formula; space group; system; method; remark; result
gaseous MoO2Cl(OtBu); -; name: (tert-butoxo)chlorodioxomolybdenum; ωB97M-V without VV10//ωB97X-D3(BJ); -; electric dipole moment 4.25 D
Nb(110) at a terrace loading of 0.8 Br/nm²; -; etch step *Nb + *Br → NbBr(g) (the Nb is an adatom, and takes Br from the terrace), 1.23 nm² surface cell; r²SCAN+rVV10; "not checked against measurements; the open-shell product is less sure; the saddle may be that of another motion"; overall energy barrier, desorption included (largest energy rise from any state to any later state) 5.97 eV
gallium zinc oxide (amorphous, 1 Ga per 1 Zn); -; "interstitial H (charge 0; as H on metal; nearest metals Zn at 1.8 Å, Zn at 1.9 Å, Zn at 2.2 Å, Zn at 2.6 Å and Zn at 2.8 Å)"; LAK on r²SCAN geometries; "not checked against measurements; a learned potential made the glass; the structure isn't a minimum in HSE06; this form is never the stable one in HSE06"; "rms EPR linewidth ΔB_rms (whole pattern, In, Ga and H hyperfine structure) 12.6 mT; root-mean-square width of the entire electron spin resonance spectrum arising from indium, gallium and hydrogen hyperfine interactions (neglecting the nucleus that broadens it most) 0.8 mT; spin participation ratio (as a fraction of a cell of about 160 atoms) 0.056"
vacancy on the bcc Mo(321) surface; -; ideal truncation of the bulk crystal; RPBE + transition-state theory with r²SCAN vibrations; "the same calculation in r2SCAN missed its lab check on pure metals' adatoms; a lower path may exist"; "lg D_defect (D in cm²/s, 300 °C, ⊥ [-111]) -21.7; log10 of the thickness–diffusivity product δD_s for surface diffusion perpendicular to [-111] in cm³ s⁻¹ at 100 °C -47.8; log10 of the thickness–diffusivity product δD_s for surface diffusion perpendicular to [-111] in cm³ s⁻¹ at 300 °C -33.9; log10 of the thickness–diffusivity product δD_s for surface diffusion perpendicular to [-111] in cm³ s⁻¹ at 400 °C -30.0"
(001)-oriented polar orthorhombic Hf0.5Zr0.5O2 (space group Pca2_1) between short-circuited oxygen-terminated IrO2(100) electrodes; -; 8 cation planes thick, ordered alloy, rutile IrO2 strained to fit the film, abrupt single-domain model, polarization counted from cubic fluorite, polarized from bottom to top, with one O vacancy in the outermost layer at the bottom interface, one per 79 Å², neutral cell; spin-polarized r²SCAN+rVV10 on geometries relaxed without spin; "not checked against measurements; includes a change in the film far from the defect; the film became distorted at an interface"; uncorrected E_form per vacancy with μ set by O2 at 0 K 2.31 eV
[Ga(H2PO4)(H2O)5]²⁺(aq) ⇌ [Ga(H2PO4)(OH)(H2O)4]⁺(aq) + H⁺(aq); -; ligand, in any protonation state: phosphate; PBE0-D3(BJ)/SMD//B3LYP-D4 with 12 explicit outer waters; "the same calculation in ωB97M-V/SMD missed its lab check; the method's mean absolute error on like measurements is 2.2 log units"; acidity constant pK_a at 25 °C 5.7
bixbyite In2O3; Ia-3; Bi on In's site, charge 0, on the In site with 6 O at 2.13 to 2.23 Å; r²SCAN; such values missed their lab check; "initial-state contribution to the O 1s XPS binding-energy shift from the pristine crystal, averaged over 4 atoms 2.3 Å from the defect centre 0.07 eV; initial-state contribution to the O 1s XPS binding-energy shift from the pristine crystal, averaged over 2 atoms 2.4 Å from the defect centre 0.02 eV; initial-state contribution to the O 1s XPS binding-energy shift from the pristine crystal, averaged over 2 atoms 3.9 Å from the defect centre 0.00 eV; initial-state O 1s core-level binding energy shift relative to the pristine crystal for an atom 4.8 Å from the defect center -0.04 eV"
the gas-phase oxidative addition Co(CO)3 + H2 → CoH2(CO)3; -; -; transition-state theory with Eckart tunneling on r²SCAN-D4//ωB97X-D3(BJ); "the same calculation in ωB97M-V missed its lab check on rates; a lower saddle may exist; may be far slower at low pressure"; "log₁₀ of the second-order rate constant (cm³ molecule⁻¹ s⁻¹) in the infinite-pressure limit at 100 °C -14.2; log₁₀ of the second-order rate constant (cm³ molecule⁻¹ s⁻¹) in the infinite-pressure limit at 200 °C -13.7; log₁₀ of the second-order rate constant (cm³ molecule⁻¹ s⁻¹) in the infinite-pressure limit at 300 °C -13.3; log₁₀ of the second-order rate constant (cm³ molecule⁻¹ s⁻¹) in the infinite-pressure limit at 400 °C -13.0"